According to TASK, rhombohedral sodium indium bismuth iodide (Na2InBiI6) (R3) (remark: doubtful) has a conduction-band effective mass of 0.79 mₑ. At the HISS+SOC level, InAl4N2P3 (R3m) shows a conduction-band effective mass of 0.21 mₑ. At the HSE06 hybrid DFT level, CuNbVO6 (P1) (remark: doubtful) shows a conduction-band effective mass of 3.11 mₑ. According to HSE06 hybrid DFT, trigonal lanthanum silver cadmium phosphide (LaAgCdP2) (P3m1) has a conduction-band effective mass of 0.39 mₑ. According to TASK, tetragonal calcium tungsten selenide (CaWSe4) (I4_1/a) has a conduction-band effective mass of 0.90 mₑ. According to HSE06+D3(BJ), ErSBr (Pmmn) (remark: doubtful) has a conduction-band effective mass of 4.22 mₑ. According to r2SCAN meta-GGA, monoclinic In1 O8 Sb1 V2 (P2) has a conduction-band effective mass of 1.78 mₑ. At the DFT (PBEsol) level, Ag2TeI4 (I4/m) shows a conduction-band effective mass of 0.55 mₑ. According to r2SCAN+rVV10, Pb3SeO4I2 (Amm2) has a conduction-band effective mass of 0.52 mₑ. At the r2SCAN meta-GGA level, orthorhombic B2 O4 Sr1 (Cccm) shows a conduction-band effective mass of 0.88 mₑ. According to DFT (PBEsol), triclinic Al1 C2 Cs1 O1 S5 (P1) (remark: doubtful) has a conduction-band effective mass of 1.05 mₑ. At the LAK level, rhombohedral potassium magnesium antimonide (KMg4Sb3) (R-3m) shows a conduction-band effective mass of 0.32 mₑ. According to r2SCAN meta-GGA, rhombohedral nickel zirconium titanium oxide (Ni2ZrTiO6) (R3) (remark: doubtful) has a conduction-band effective mass of 2.18 mₑ. According to DFT (PBEsol), YNbO4 (F-43m) has a conduction-band effective mass of 1.02 mₑ. At the rVV10 level, W3Te4S2 (P1) (remark: doubtful) shows a conduction-band effective mass of 0.72 mₑ. At the r2SCAN+D3(BJ) level, tetragonal rubidium lithium fluoride (RbLi2F3) (I4/mmm) shows a conduction-band effective mass of 0.57 mₑ.